Computed values

CuAgCs₂Br₆ [#139] by r²SCAN → lattice constant a 7.501 Å, lattice constant c 11.39 Å, density 4.750 g/cm³, mean distance to the nearest neighbour 2.706 Å, mean distance from Br to its nearest neighbour 2.436 Å